DFT results

Calculations on the (32-52) twin boundary in hcp Ru with r2SCAN (remark: this method missed its lab check) yield a specific grain boundary energy of 2.035 J/m² and a grain boundary excess volume per unit area of 0.30 Å.
Calculations on the Σ11 (995)/(-3 -3 13)[1-10] asymmetric tilt grain boundary in fcc Ir with PBEsol (remark: the same calculation in r2SCAN missed its lab check) yield a specific grain boundary energy of 1.459 J/m².
Calculations on the Σ57 (445)[1-10] symmetric tilt grain boundary in fcc Al with RPBE (remark: the same calculation in r2SCAN missed its lab check) yield a specific grain boundary energy of 0.344 J/m².
With PBEsol, we obtain for the Σ13 (431)[-111] symmetric tilt grain boundary in fcc Rh (remark: the same calculation in r2SCAN missed its lab check) a specific grain boundary energy of 1.766 J/m².
With RPBE, we obtain for the Σ3 (33-2)/(-1 -1 14) ATGB with a [1-10] tilt axis in bcc-Ta (remark: the same calculation in r2SCAN missed its lab check) a specific grain boundary energy of 0.748 J/m².
With r2SCAN, we obtain for the [110] asymmetric tilt GB, 70.5°, (0 0 1)/(-2 2 1), in fcc Cu (remark: not checked against measurements; a lower structure may exist; sensitive to the k-points) an interfacial energy of the grain boundary of 0.65 J/m².
With PBEsol, we obtain for the asymmetric (-2 0 1)/(-9 1 2) grain boundary with 45° misorientation in θ-CuAl2 (remark: not checked against measurements) an interfacial energy of the grain boundary of 0.49 J/m².
With PBEsol, we obtain for the Σ3 (44-5)/(-2-27)[1-10] asymmetric tilt grain boundary in CsCl-type NiAl (remark: not checked against measurements) a specific grain boundary energy of 0.535 J/m².